Calculated properties

When RuBa₂O₆ (C2/m) is calculated with DFT (r2SCAN), the volume is 15 Å³ per atom. We ran r2SCAN+U on IrFe₂MnO₆ (R3) and found that its largest atomic moment is 3.89 μB, its magnetisation is 0.44 T and its lead of parallel spins over the best other order is -126 meV per magnetic atom.